{"compound": "shandite-type Co3Sn2S2", "system": "neutral V_S defect, supercell size: 28 atoms", "method": "DFT-PBEsol", "remark": "doubtful", "cell spin magnetic moment [μ_B]": 3.999}
{"compound": "GaAlN2", "space_group": "P3m1", "system": "neutral Ga vacancy (site 2 of 2), 32-atom cell", "method": "SCAN", "cell spin magnetic moment [μ_B]": 3, "maximum site-projected spin moment [μ_B]": 0.283}
{"compound": "Li2S", "space_group": "Immm", "system": "Br_S defect, (110)-oriented, in-plane biaxial strain of +3.6%, 1 of 8 sites doped", "method": "DFT-PBE", "remark": "doubtful", "cell spin magnetic moment [μ_B]": 0.186, "maximum site-projected spin moment [μ_B]": 0.002}
{"compound": "tetragonal SrTiO3", "system": "N_O defect (6-fold site), with 16.7% nitrogen", "method": "DFT (LDA)", "cell spin magnetic moment [μ_B]": 0.945, "maximum site-projected spin moment [μ_B]": 0.493}